crystal, space group, system, functional, remark, result
TiWCSi, "R3m, No. 160", lattice parameters set to ZrWCSi values, SOGGA11, -, density of states within about 0.2 eV of the Fermi energy 0.582 states/eV per atom; mean Fermi velocity ⟨vF⟩ 3.126 10⁵ m/s
PtPd3, Cmmm, -, MS0, -, density of states within about 0.2 eV of the Fermi energy 1.747 states/eV per atom; mean Fermi velocity ⟨vF⟩ 2.968 10⁵ m/s
CoAgSb6, "R-3, No. 148", -, BEEF-vdW, -, density of states within about 0.2 eV of the Fermi energy 0.650 states/eV per atom
MgCu2WN4, "I-42m, No. 121", -, v2-sregTM, -, density of states within about 0.2 eV of the Fermi energy 0.660 states/eV per atom
BaHfP2, P4/nmm, -, hybrid DFT (HSE06), -, density of states within about 0.2 eV of the Fermi energy 0.057 states/eV per atom
Na2LiNiH6, "Fm-3m, No. 225", under an applied pressure of 6 GPa, r2SCAN+rVV10, -, density of states within about 0.2 eV of the Fermi energy 0.248 states/eV per atom
CaZnGe, P63/mmc, -, hybrid DFT (HSE06), -, density of states within about 0.2 eV of the Fermi energy 0.104 states/eV per atom; arithmetic mean of the Voigt and Reuss shear moduli 44.40 GPa; modulus of elasticity (Hill average) 104.1 GPa; C11 151.5 GPa; C12 31.60 GPa; C13 22.01 GPa
Rh2GeAs, "Pmc2_1, No. 26", -, DFT (r2SCAN), -, density of states within about 0.2 eV of the Fermi energy 0.172 states/eV per atom
YTi2N3, I4/mmm, -1% biaxial strain in the (001) plane, DFT (PBEsol), "doubtful: the average over energy may be far from the value at the Fermi level itself, and can even change the other way", density of states within about 0.2 eV of the Fermi energy 0.396 states/eV per atom
Si2C3, Imma, on the lattice of Ge2C3, HISS, -, density of states within about 0.2 eV of the Fermi energy 0.178 states/eV per atom
TaMo2Se2Te4, P3m1, -, DFT (r2SCAN), -, density of states within about 0.2 eV of the Fermi energy 0.435 states/eV per atom
La5As4Bi, "I4/mmm, No. 139", -, DFT (r2SCAN), -, density of states within about 0.2 eV of the Fermi energy 0.058 states/eV per atom